Task: estimate the HSE06 on r2SCAN+rVV10 geometries result for Mg/Zr co-substituted wurtzite AlN with cation-site fractions of 16.7% Mg and 16.7% Zr ((0001) film, equibiaxial strain -2%, one SQS realization, cell contents Al<sub>32</sub>Mg<sub>8</sub>Zr<sub>8</sub>N<sub>48</sub>) (remark: this method missed its lab check).
Answer: calculated bandgap energy (counting any defect levels) 3.22 eV

Task: estimate the HSE06 result for monoclinic (P21/c) ZrO<sub>2</sub> where Al and Ge occupy 6.25% and 3.12% of the cation sites and compensating vacancies occupy 1.56% of the O sites (stress-free, Zr<sub>29</sub>Al<sub>2</sub>GeO<sub>63</sub> SQS supercell, one configuration) (remark: not checked against measurements).
Answer: calculated bandgap energy (counting any defect levels) 5.19 eV

Task: estimate the PBEsol result for tetragonal (P42/nmc) Hf0.5Zr0.5O2 with Ga on 6.25% of the cation sites and compensating vacancies on 1.56% of the O sites (clamped to the polar phase's (001) plane at -3% biaxial strain, in its own lowest orientation, one quasi-random Hf15Zr15Ga2O63 cell) (remark: not checked against measurements).
Answer: calculated bandgap energy (counting any defect levels) 4.07 eV

Q: What does LDA give for Y-substituted rutile TiO<sub>2</sub> (8-f.u. supercell, 2 Y_Ti, 1 oxygen vacancy) (lowest-energy config. found, (001) film, ε<sub>biaxial</sub> = -2%, SG C2) (remark: not checked against measurements; its symmetry isn't settled)?
A: The calculated bandgap energy is 2.51 eV.

Q: What does HSE06 on r2SCAN+rVV10 geometries give for Hf<sub>0.5</sub>Zr<sub>0.5</sub>O<sub>2</sub>:Ti (Pca2₁, Ti on 12.5% of cation sites) (cell relaxed to zero stress, single Hf<sub>14</sub>Zr<sub>14</sub>Ti<sub>4</sub>O<sub>64</sub> SQS, lowest-energy polarization inversion path found with no imposed uniformity, 32 f.u.) (remark: the saddle is unconfirmed)?
A: The calculated bandgap energy (at the transition state) is 4.93 eV.

Q: What does r2SCAN give for wurtzite ZnO with Li on 25% of the cation sites and In on 25% of the cation sites (stress-free, one quasi-random Zn24Li12In12O48 cell) (remark: the same calculation in HSE06 missed its lab check)?
A: The calculated bandgap energy (counting any defect levels) is 0.94 eV.

Task: estimate the HSE06 on r2SCAN+rVV10 geometries result for monoclinic (P21/c) HfO2 with La on 6.25% of the cation sites and compensating vacancies on 1.56% of the O sites (clamped to the polar phase's (001) plane at +1% biaxial strain, in its own lowest orientation, one quasi-random Hf30La2O63 cell) (remark: not checked against measurements).
Answer: calculated bandgap energy (counting any defect levels) 5.18 eV

Task: estimate the HSE06 on r2SCAN+rVV10 geometries result for wurtzite Al<sub>0.67</sub>Sc<sub>0.33</sub>N co-doped with Mg on 8.33% of cation sites and O on 8.33% of anion sites (zero pressure, single Al<sub>28</sub>Sc<sub>16</sub>Mg<sub>4</sub>N<sub>44</sub>O<sub>4</sub> SQS realization, uniform (no nucleation or domain walls) switching through the layered hexagonal structure).
Answer: calculated bandgap energy (at the transition state) 3.13 eV

Task: estimate the LDA result for vacancy-compensated Sr-doped Pca2₁ HfO<sub>2</sub>, Sr on 3.12% of cation sites and vacancies on 1.56% of O sites (Hf<sub>31</sub>SrO<sub>63</sub> SQS supercell, one configuration, matched to the polar phase's (111) plane at 0% biaxial strain, own lowest-energy orientation) (remark: not checked against measurements).
Answer: calculated bandgap energy (counting any defect levels) 3.64 eV

Task: estimate the HSE06 on r2SCAN+rVV10 geometries result for Al<sub>0.75</sub>Sc<sub>0.25</sub>N in the flat-layer P6_3/mmc-type hexagonal structure (planarity imposed), cation sites 12.5% occupied by Si and 4.17% vacant for charge neutrality (stress-free, Al<sub>28</sub>Sc<sub>12</sub>Si<sub>6</sub>N<sub>48</sub> SQS supercell, one configuration) (remark: this method missed its lab check).
Answer: calculated bandgap energy (counting any defect levels) 3.37 eV

Task: estimate the r2SCAN+rVV10 result for monoclinic P21/c Hf<sub>0.5</sub>Zr<sub>0.5</sub>O<sub>2</sub> co-doped with Lu (12.5%) and Ta (12.5%) on the cation sublattice (stress-free, Hf<sub>12</sub>Zr<sub>12</sub>Lu<sub>4</sub>Ta<sub>4</sub>O<sub>64</sub> SQS supercell, one configuration) (remark: not checked against measurements).
Answer: calculated bandgap energy (counting any defect levels) 3.84 eV

Task: estimate the HSE06 on r2SCAN+rVV10 geometries result for a (111) superlattice composed of the perovskites SrTiO<sub>3</sub> and SrHfO<sub>3</sub> (periodic 1/3 stack of cation planes, vanishing stress tensor, sp. gr. P21/c) (remark: not checked against measurements).
Answer: calculated bandgap energy 4.73 eV

Task: estimate the r2SCAN+rVV10 result for rutile-structured TiO<sub>2</sub> with 1 aluminum substituted for titanium and 1 interstitially incorporated hydrogen per 8 formula units (most energetically favorable configuration examined, (101) film epitaxially constrained to the IrO<sub>2</sub> lattice, symmetry P1) (remark: not checked against measurements; for one orientation of the dopants).
Answer: calculated bandgap energy 2.59 eV

Task: estimate the HSE06 on r2SCAN+rVV10 geometries result for wurtzite AlN with Mg on 25% of the cation sites and Si on 25% of the cation sites (stress-free, one quasi-random Al24Mg12Si12N48 cell, lowest unconstrained path found for polarization reversal in 48 formula units).
Answer: calculated bandgap energy (at the transition state) 3.71 eV

Q: What does HSE06 on r2SCAN+rVV10 geometries give for vacancy-compensated Ca-doped Pca2₁ ZrO<sub>2</sub>, Ca on 6.25% of cation sites and vacancies on 3.12% of O sites (unstressed, a single quasi-random Zr<sub>30</sub>Ca<sub>2</sub>O<sub>62</sub> supercell, uniform P reversal in which polar and spacer layers trade places) (remark: the polar phase is strongly distorted; includes an atom's hop to another site)?
A: The calculated bandgap energy (at the transition state) is 5.17 eV.

Q: What does HSE06 on r2SCAN+rVV10 geometries give for Ga-doped layered hexagonal Al<sub>0.67</sub>Sc<sub>0.33</sub>N (16.7% of cation sites, layers held flat) (stress-free, Al<sub>24</sub>Sc<sub>16</sub>Ga<sub>8</sub>N<sub>48</sub> SQS supercell, one configuration) (remark: this method missed its lab check)?
A: The calculated bandgap energy (counting any defect levels) is 2.85 eV.